Calculated properties

| Formula | Symmetry | System | Theory | Remark | Result |
|---|---|---|---|---|---|
| the gas-phase dissociation CClI3 → CClI2 + I | - | - | B2GP-PLYP-D3(BJ)//ωB97X-D3(BJ) | not checked against measurements | bond dissociation energy (BDE) at 0 K 1.65 eV |
| a single Au adatom on bare TiN(111), ending in Ti | - | - | r²SCAN+rVV10 | this method missed its lab check on barriers; the program warned about an electronic state; the slab's magnetism may be an artefact | hopping diffusion barrier E_hop along the lowest-barrier direction 0.138 eV |
| wz-AlN with a cation-site Sc concentration of 16.7% | - | Al40Sc8N48 SQS (one configuration), (0001) film strained biaxially by -3%, homogeneous +P to -P or reverse switching through the layered hexagonal structure | r²SCAN+rVV10 | - | spontaneous polarisation along c, taken as half the switched charge 139.9 μC/cm²; mean anion shift relative to the cation sublattice 1.269 Å; Z* of an anion averaged over its travel -2.90 e |
| oxygen vacancy in TiN(001)/a-HfO2/TiN(001) stack with 5.2 extra O atoms per nm² | - | N = 8.6×10¹³ cm⁻², 2.1 Å from the electrode's outermost plane at interface 1, site with 1 Hf and 1 Ti bonds | r²SCAN | one site in one model | number of electrons donated to the metal gate by the defect, Bader partitioning 0.78; min. Ti-Hf dist. across vacancy 4.53 Å |
| the reaction IrCp(CO)2* + H* → Ir(CO)2* + CpH* on Ir(211) | - | - | rev-vdW-DF2 | the saddle is only one stage's, and another may be higher; DFT didn't follow the whole path | transition-state Ir–C bond length for the bond being broken 3.17 Å; length of the forming C-H bond in the transition state 1.10 Å; transition-state imaginary-mode wavenumber with immobile slab atoms, sign dropped 94 cm^-1; net QTAIM charge on the adsorbate in the transition state -0.31 e; ZPE difference between transition state and initial state 0.08 eV |
| bare W(110) | - | Si atom (in ClSi; bonded to Cl, and to 4 W of the surface) of reacted SiCl4 (split into ClSi (on W) and 3 × Cl (on W)), coverage 0.88 per nm² | RPBE ΔSCF on r²SCAN+rVV10 geometries | its lab check passed, but had no case like this; other products may be lower | Si 2p3/2 binding energy (referenced to the Fermi level, calibrated to one measured line) 99.39 eV |
| diamond cubic Si | - | interstitial ruthenium atom (Ru_i), μi = μi(pure element) for every species | rev-vdW-DF2 with HSE06 band edges | a lower state may be missing; not checked against measurements | formation energy with the Fermi level at midgap 1.80 eV; most stable charge state with the Fermi level at midgap 0.00 e |
| amorphous In-Ga-Zn oxide (In:Ga:Zn = 5:1:3) | - | In atom (bonded to 5 O at 2.03 to 2.51 Å), defect-free, quenched sample 3 | LAK on r²SCAN geometries | such values missed their lab check, which had only other elements; a learned potential made the glass | C_Q(¹¹⁵In) -332 MHz |
| rhombohedral perovskite LaAlO3 | - | substitutional copper impurity at the aluminum site (CuAl), global-minimum configuration found for each charge state | DD-r²SCAN | rough, as the host's stress is far from linear; the supercell may bias an open shell's anisotropy; not checked against measurements | minimum principal component of the elastic dipole tensor, charge state -1, Fermi level at the valence band maximum (positive for expansion) 9.0 eV; intermediate principal double-force moment of the defect (elastic dipole, positive = expansive), charge -1, Fermi level at the top of the valence band 11.5 eV; highest principal component of the elastic dipole tensor, P_max (charge state -1, Fermi level at the valence band maximum, positive for expansion of the host) 12.4 eV |
| 4H-SiC(0001) with single-bilayer steps and hydrogen passivation everywhere but the reaction site | - | reaction F* + H* → HF(g) (recombinative desorption) at two neighbouring atoms of a step's edge (C-F and C-H), 2.62 nm² surface cell | rev-vdW-DF2//r²SCAN+rVV10 | r2SCAN+rVV10 missed its lab check on barriers; a higher saddle may lie on the way; a spin crossing wasn't calculated; its electronic state is in doubt; other bonds change too; the surface rearranged as it relaxed | reverse barrier from the adsorbed products 0.54 eV |
| clean GaN(10-10) under −3.0% biaxial strain | - | reaction NH3(g) → NH2* + H* (dissociative adsorption; NH2 goes to the Ga atom and H to the N atom) at two bonded surface atoms (bare Ga and bare N), 1.24 nm² surface cell | RPBE//r²SCAN+rVV10 | not checked against measurements | adsorption energy of the reactant before it reacts (negative values mean binding) -1.11 eV; energy of the product relative to the separated reactants -1.84 eV |
| amorphous SiO2 surface with an OH density of 4.1 nm⁻² | - | (tert-butyl)phosphine adsorbed, 1.45 nm² supercell | transition-state theory on optB88-vdW//r²SCAN+rVV10 | not checked against measurements; one patch of a glass that a learned potential made; the slab has a lower form | Arrhenius E_des for intact molecular desorption at 250 °C 0.91 eV; log10 of the first-order rate constant for molecular desorption in s⁻¹ at 150 °C 5.8; log10 of the first-order rate constant for molecular desorption in s⁻¹ at 250 °C 7.9; log10 of the first-order rate constant for molecular desorption in s⁻¹ at 350 °C 9.3; log10 of the first-order rate constant for molecular desorption in s⁻¹ at 450 °C 10.3 |
| polar o-Hf0.5Zr0.5O2 with 6.25% of the cations replaced by Gd and 1.56% of the O sites left vacant as compensation | - | polar-phase (001) in-plane lattice, ε∥ = -3%, this phase in its lowest-energy epitaxial orientation, single quasirandom Hf15Zr15Gd2O63 supercell | HSE06 on r²SCAN+rVV10 geometries | not checked against measurements; 4f levels left out | highest occupied level relative to that of the polar Pca2_1 film, aligned at the anions -0.15 eV; conduction band minimum relative to that of the polar Pca21 film (aligned at the anions) -0.08 eV |
| HfZrO4 | Pc | interstitial Au, an ordered alloy, in the lowest form on its migration path | r²SCAN | depends on the cell's size; a rival form or path lies close; not checked against measurements | minimum principal component of the elastic dipole tensor, charge state +3, Fermi level at the valence band maximum (positive for expansion) 23.2 eV; intermediate principal double-force moment of the defect (elastic dipole, positive = expansive), charge +3, Fermi level at the top of the valence band 25.9 eV; highest principal component of the elastic dipole tensor, P_max (charge state +3, Fermi level at the valence band maximum, positive for expansion of the host) 47.7 eV |
| one Na atom on free-standing monolayer 1H-MoS2 with one S vacancy in the upper face, at 4% biaxial tension | - | - | r²SCAN+rVV10 | not checked against measurements | Eb(top→bottom) through the sheet, referenced to the landing site 4.84 eV; crossing barrier from the lower face to the upper face, with the landed adatom as initial state 4.74 eV |
| the gas-phase dissociative ionization e⁻ + GeHMeCl → GeHCl⁺ + CH3 + 2 e⁻ | - | - | ωB97M-V//ωB97X-D3(BJ) | not checked against measurements | thermochemical threshold at 0 K 11.08 eV |
| first transition state in the aqueous cleavage of the Ti-N bond of Ti(OH)3-NHTi(OH)3 (a cluster model of the oxidised surface of a nitride of Ti) by HF2⁻ | - | 3 further explicit waters, etchant at 1 mol/L, a path on which the metal first binds the new group; at this point: Ti-F forms | ωB97M-V/SMD//B3LYP-D4 | - | Wiberg bond index of the Ti–N bond to the leaving group 0.57; intrinsic atomic orbital (IAO) charge on the Ti center 1.49 e; charge of the departing N atom in the intrinsic atomic orbital basis -0.96 e; WBI(Ti–F, forming) 0.04 |
| H abstraction from adsorbed SiH2OC(CH3)(CHC(CH3)(O)), giving SiHOC(CH3)(CHC(CH3)(O))* + H*, on Mo(111) | - | - | r²SCAN+rVV10//rev-vdW-DF2 | the same calculation in rev-vdW-DF2 missed its lab check | activation energy (Ea) relative to the adsorbed reactant state 0.20 eV |
| gaseous MoMe3⁻ | - | quintet, anion of: trimethylmolybdenum | ωB97M-V//ωB97X-D3(BJ) | the singlet is spin-contaminated, so the true gap may differ much; a ground state's spin is unsure | spin-splitting energy E_singlet − E_quintet (no ZPE) 0.53 eV |
| melt-quenched amorphous InGaZnO4 (quench rate 270 K/ps) | - | Ga atom (bonded to 5 O; 3.83 Å from the defect) at an O vacancy (charge 0; the missing O was bonded to 1 In, 2 Ga and 1 Zn; nearest metals In at 1.2 Å, Ga at 1.7 Å, Ga at 2.3 Å, Zn at 2.6 Å and In at 3.6 Å) | LAK on r²SCAN geometries | such values missed their lab check; a learned potential made the glass | ⁷¹Ga quadrupolar coupling constant C_Q 15.1 MHz |
| c-BN | - | substitutional oxygen impurity at the nitrogen site (ON), charge -1, atom: N with 3 B at 1.48 to 1.49 Å, 5.4 Å from the defect | PBEsol ΔSCF on r²SCAN geometries | such values missed their lab check | ΔEB(N 1s) relative to the perfect crystal -2.53 eV |
| monoclinic HfO2 | - | silicon–tin defect pair (SiHf–SnHf), charge -2, atom: O with 1 Si at 1.66 Å, 1 Hf at 2.10 Å and 1 Sn at 2.42 Å, 1.7 Å from the defect | r²SCAN | - | net Bader charge on O in the ground state -1.50 e; O Bader charge variation ΔQ with respect to the perfect lattice -0.21 e |
| Ru(0001)-p(2×2)-O (θ = 1/4, hcp sites) | - | S atom (in F3S, which has no bond to the surface; bonded to 3 F) of reacted SF6 (split into F3S (with no bond to the surface) and 3 × F (on Ru)), surface coverage 0.99 nm⁻² | PBEsol ΔSCF on r²SCAN+rVV10 geometries | its lab check passed, but had no case like this; other products may be lower; a charge-transfer final state, so the main line may lie higher | S 2p3/2 binding energy (referenced to the Fermi level, calibrated to one measured line) 168.15 eV |
| one Li atom on free-standing monolayer 1H-WS2 with a vacancy of one W and all its six S neighbours | - | - | rev-vdW-DF2 on r²SCAN+rVV10 geometries | the same calculation in r2SCAN+rVV10 missed its lab check; the empty opening is metastable | E_sheet + E_free atom − E_sheet+atom at the most stable site 3.48 eV; transition-state energy relative to the isolated atom, for passage through the sheet -3.47 eV; energy change from an adatom on the pristine sheet to the most stable site -2.19 eV; energy at the through-sheet saddle point with respect to an adatom on the defect-free sheet -2.18 eV |